WRuP2 (Pmn21), Zr substituting for W, 12.5% Zr by PBEsol => lattice constant a 3.123 Å, unit-cell parameter b 5.754 Å, c lattice constant 6.216 Å, average distance from the impurity site to the 6 nearest atoms 2.580 Å, volumetric strain based on volume per atom 2.001 %
GeSi5 (P-3m1) by PBEsol => lattice constant a 3.852 Å, c lattice constant 19.08 Å
MnBi₂Te₄, two-dimensional (2D) nanosheet, +0.8% in-plane biaxial strain by PBEsol => lattice constant a 4.285 Å, distance between the outermost atomic planes 10.66 Å
anatase-type SnO₂ by LDA => lattice constant a 3.979 Å, c lattice constant 10.21 Å